{"formula": "a-As0.33Te0.3Se0.37", "xc": "r2SCAN with HSE06's shift", "remark": "a learned potential made the glass; this method failed a lab check: Tauc gap, between like materials", "computed optical band gap Eg from the Tauc plot [eV]": 1.04}